According to revTPSS, Ag4InY (F-43m) (remark: doubtful: the average over energy may be far from the value at the Fermi level itself, and can even change the other way) has a density of states within about 0.2 eV of the Fermi level of 0.149 states/eV per atom. At the DFT (PBEsol) level, CaMg3 (Fm-3m) (on the lattice of Mg3La) (remark: doubtful: the k-mesh, or the interpolation on it, may be too coarse) shows a density of states within about 0.2 eV of the Fermi level of 0.595 states/eV per atom and a mean Fermi velocity of 6.246 10⁵ m/s. According to WC, Ga2Mg6N (Fm-3m) has a density of states within about 0.2 eV of the Fermi level of 0.439 states/eV per atom. At the vdW-DF2 level, InSc3Zn2 (P4/mmm) shows a density of states within about 0.2 eV of the Fermi level of 0.875 states/eV per atom. At the r²SCAN-L level, MgPd2Pt2 (Immm) (on the lattice of Pt2Pd2Zn) shows a density of states within about 0.2 eV of the Fermi level of 0.917 states/eV per atom. According to BEEF-vdW, AuTa (P21/m) (on the lattice of VAu) (remark: doubtful) has a density of states within about 0.2 eV of the Fermi level of 0.698 states/eV per atom. At the DFT (PBEsol) level, C2W3 (R-3c) shows a density of states within about 0.2 eV of the Fermi level of 0.599 states/eV per atom. According to r2SCAN meta-GGA, Ra2YMoO6 (Fm-3m) has a density of states within about 0.2 eV of the Fermi level of 0.393 states/eV per atom. At the HSE06 hybrid DFT level, Mo2NZr (Cmmm) shows a density of states within about 0.2 eV of the Fermi level of 0.595 states/eV per atom and a mean Fermi velocity of 4.012 10⁵ m/s. According to DFT-LDA, Ga2RhRu (Fm-3m) has a density of states within about 0.2 eV of the Fermi level of 0.280 states/eV per atom. At the r²SCAN+D4 level, CaCu4Mg2 (I4/mmm) shows a density of states within about 0.2 eV of the Fermi level of 0.325 states/eV per atom. At the DFT (PBEsol) level, BaMg2AgAl (I4mm) shows a density of states within about 0.2 eV of the Fermi level of 0.803 states/eV per atom, a shear modulus (Hill average) of 9.73 GPa, a Young's modulus (Hill average) of 26.99 GPa, an elastic constant C11 of 61.93 GPa, an elastic constant C12 of 20.59 GPa and an elastic constant C13 of 37.87 GPa. According to HSE06 hybrid DFT, CN3Zr4 (Cmmm) has a density of states within about 0.2 eV of the Fermi level of 0.237 states/eV per atom. According to TM, CrFe4 (I4/mmm) (remark: doubtful) has a density of states within about 0.2 eV of the Fermi level of 0.776 states/eV per atom, a spin polarisation near the Fermi level of 21.70 % and a largest spin moment on one atom of 2.409 μB. According to r2SCAN meta-GGA, Ge2Mo3SiTi3 (P-62m) has a density of states within about 0.2 eV of the Fermi level of 0.761 states/eV per atom. At the WC level, SrY3Zn2 (P4/mmm) (on the lattice of SrCa3Zn2) shows a density of states within about 0.2 eV of the Fermi level of 1.517 states/eV per atom. At the WC level, hexagonal palladium monotelluride (-0.5% biaxial strain in the (0001) plane) shows a density of states within about 0.2 eV of the Fermi level of 0.524 states/eV per atom and a mean Fermi velocity of 5.730 10⁵ m/s. According to HSE06 hybrid DFT, BaCu2SrZn2 (P-3m1) (remark: doubtful) has a density of states within about 0.2 eV of the Fermi level of 0.548 states/eV per atom. At the r2SCAN meta-GGA level, Ag2CuRu (I-4m2) shows a density of states within about 0.2 eV of the Fermi level of 0.662 states/eV per atom, a mean Fermi velocity of 3.455 10⁵ m/s, a spin polarisation near the Fermi level of -59.90 %, a largest spin moment on one atom of 1.829 μB, a Drude plasma energy (mean over directions) of 5.210 eV and a Drude plasma energy (in the basal plane) of 5.085 eV. According to HSE06 hybrid DFT, PtGe2 (platinum digermanide) (Fm-3m) (on the lattice of PtSn2) has a density of states within about 0.2 eV of the Fermi level of 0.404 states/eV per atom. At the DFT-LDA level, BGaNSb (Pmc21) shows a density of states within about 0.2 eV of the Fermi level of 0.240 states/eV per atom. At the PBEsol+SOC level, RhCoPd2As2 (P-4m2) shows a density of states within about 0.2 eV of the Fermi level of 0.177 states/eV per atom. According to DFT (PBEsol), MgAg5 (P-62m) has a density of states within about 0.2 eV of the Fermi level of 0.279 states/eV per atom, a Drude plasma energy (mean over directions) of 8.088 eV, a Drude plasma energy (in the basal plane) of 7.891 eV, a Drude plasma energy (along c) of 8.469 eV, a resistivity times mean free path, ρλ (mean over directions) of 9.523 10⁻¹⁶ Ω m² and a resistivity times mean free path, ρλ (in the basal plane) of 9.733 10⁻¹⁶ Ω m². At the TPSS level, AuC2Nb4Zn (P-6m2) shows a density of states within about 0.2 eV of the Fermi level of 0.527 states/eV per atom.